Simulation summary

formula & space group & method & remark & magnetic moment [Bohr magnetons per atom] \\
\hline
DyAs & Fm-3m & r2SCAN+rVV10 & 4f moments left out & 0.00 \\
Y4InS3 & Pm-3m & r2SCAN meta-GGA & - & 0.00 \\
SbAsTe2S & P3m1 & r2SCAN+rVV10 & - & 0.00 \\
MgIn2GeP4 & I-4 & HSE06 hybrid DFT & - & 0.00 \\
Ag4Cd4Ga3AlTe6Se6 & P2 & r2SCAN meta-GGA & - & 0.00 \\
CsGaSe2 & C2/c & HSE06 hybrid DFT & - & 0.00 \\
Ti4C3 & C2/m & r2SCAN meta-GGA & - & 0.00 \\
Pa2HfSnN4 & P4/mmm & r2SCAN meta-GGA & - & 0.00 \\
Li4Ir3F & P6_3/mmc & r2SCAN+rVV10 & - & 0.00 \\
Er2PdH6 & I4/mmm & r2SCAN meta-GGA & 4f moments left out & 0.00 \\
Li2Ti3O6 & Fddd & r2SCAN meta-GGA & the magnetic order is undecided & 0.16 \\
NaHf4Al4C7 & P-3m1 & r2SCAN meta-GGA & - & 0.00 \\
Rb2CuAl3Te6 & C2/c & r2SCANh & - & 0.00 \\
Au3Be4 & R-3 & revTPSS & - & 0.00 \\
LiY2MgSn2Bi2 & P-4m2 & r2SCAN+rVV10 & - & 0.00 \\
(NH3OH)N5·2H2O & P2_1/c & HSE06+D3 & - & 0.00 \\
TlBa2Cd2V3O12 & I41/acd & r2SCAN meta-GGA & - & 0.00 \\
Ag2MgGeTe4 & I-4 & r2SCAN+rVV10 & - & 0.00 \\
Mg4Ni6Ge2AsO16 & R3m & r2SCAN meta-GGA & the magnetic order is undecided & 0.00 \\
Zn4Ga5Al3O16 & R-3m & r2SCAN meta-GGA & - & 0.00 \\
CoIrSb6 & Pmmn & r2SCAN meta-GGA & - & 0.00 \\
Ru2AlGe2 & P-4c2 & r2SCAN+rVV10 & - & 0.00 \\
InGaO3 & R-3 & r2SCAN meta-GGA & - & 0.00 \\
C2Te & R-3m & r2SCAN+rVV10 & - & 0.00 \\
Tl3Ge3S2 & P-3m1 & r2SCAN+rVV10 & - & 0.00 \\
Li2Ba3Fe4As6 & Fmmm & r2SCAN meta-GGA & - & 0.00 \\
La4SbO4Cl & Cmmm & r2SCAN meta-GGA & - & 0.00 \\
Sr2ZnF2 & I4/mmm & r2SCAN meta-GGA & - & 0.00 \\
Li4RhH4 & I4/m & r2SCAN meta-GGA & - & 0.00 \\
BiCoTeO6 & P-31c & r2SCAN+U & - & 0.00 \\
Zr3Ag & Fm-3m & r2SCAN+rVV10 & - & 0.00 \\
Zn6NiO8 & Fm-3m & r2SCAN+U & - & 0.00 \\